Computed values

compound  space group  method  result
CeMnSi  P4/nmm  DFT-r2SCAN  worst-axis ρ_0λ 95.3 ×10⁻¹⁶ Ω m²
Mg2TiPt9  P4/mmm  DFT-r2SCAN  closest Pt–Pt contact distance 2.74 Å; distance between the nearest titanium and platinum atoms 2.74 Å; distance between the nearest magnesium and platinum atoms 2.76 Å
FeRh6Ir  Fm-3m  DFT-r2SCAN  mean interband ε″ (800–2500 nm) 85
La2CoGaBi  P4/mmm  r²SCAN+rVV10  mean Bader atomic volume of lanthanum 23.7 Å^3; mean Bader atomic volume of cobalt 17.1 Å^3; mean Bader atomic volume of gallium 22.0 Å^3; mean Bader atomic volume of bismuth 42.1 Å^3
Zr6RuCu5  Cmmm  DFT-r2SCAN  plasma energy ħω_p 3.45 eV; rms band velocity at the Fermi level 3.03 ×10⁵ m/s; product of resistivity and mean free path 13.9 ×10⁻¹⁶ Ω m²; lowest free-carrier plasma energy 3.37 eV; Drude plasma energy (maximum over directions) 3.49 eV; ρλ product along the best axis 13.7 ×10⁻¹⁶ Ω m²
Sr2Cu3O2Se2  I4/mmm  DFT-r2SCAN  4d-projected local density of states at the Fermi level per eV per strontium atom 0.027; 3d-projected local density of states at the Fermi level per eV per copper atom 0.29; 2p-projected local density of states at the Fermi level per eV per oxygen atom 0.057; 4p-projected local density of states at the Fermi level per eV per selenium atom 0.35
RbNaTcCl6  P-31c  r²SCAN+rVV10  energy above the hull (EAH) 65 meV/atom; cohesive energy (E_coh) 3.43 eV atom⁻¹; D_calc 2.57 g/cm³
RbMgFeF6  Imma  r²SCAN+U  electron density-of-states effective mass 40 mₑ; effective density of states in the conduction band at 300 K 6.3e+21 cm^-3; energy separation to the next conduction band of the same spin 0.03 eV; valence-band hole effective mass 30 mₑ; valence-band density-of-states effective mass 22 mₑ; effective density of states in the valence band at 300 K 2.5e+21 cm^-3
ZrFeAl4  Pmma  DFT-r2SCAN  largest on-site spin moment (sphere-integrated) 1.05 μB
Th4SiPTe2  P2/m  r²SCAN+rVV10  heat of formation -1.33 eV atom⁻¹
Ca2Ag3  Cmce  DFT-r2SCAN  absorption cross section per particle volume (C_abs/V) for a small sphere immersed in water, 400 to 700 nm 51 μm²/μm³; absorption cross section per particle volume (C_abs/V) for a small sphere immersed in water, 700 to 1350 nm 3.8 μm²/μm³
YCoSiN  P4/nmm  DFT-r2SCAN  plasma energy ħω_p 3.41 eV; rms band velocity at the Fermi level 3.69 ×10⁵ m/s; product of resistivity and mean free path 16.9 ×10⁻¹⁶ Ω m²; lowest free-carrier plasma energy 3.40 eV; Drude plasma energy (maximum over directions) 3.43 eV; ρλ product along the best axis 16.0 ×10⁻¹⁶ Ω m²
Mn3B2  P4/mbm  DFT-r2SCAN  elastic shear modulus 173 GPa; modulus of elasticity in tension 421 GPa; ν 0.22; D_calc 7.00 g/cm³; bulk modulus B 247 GPa; universal anisotropy index A^U 0.31
Tm2Co3Ga9  Cmcm  DFT-r2SCAN  elastic shear modulus 76.9 GPa; modulus of elasticity in tension 192 GPa; ν 0.25; D_calc 8.97 g/cm³; bulk modulus B 125 GPa; universal anisotropy index A^U 0.08
BaYMn2S5  P4/mmm  DFT-r2SCAN  reflectance at a wavelength of 450 nm 30 %; reflectance at a wavelength of 550 nm 24 %; reflectance at a wavelength of 633 nm 22 %; reflectance at a wavelength of 650 nm 22 %
SrLaIn  Pnma  DFT-r2SCAN  real part of the dielectric function at 633 nm -4.1; imaginary permittivity ε″ at 633 nm 20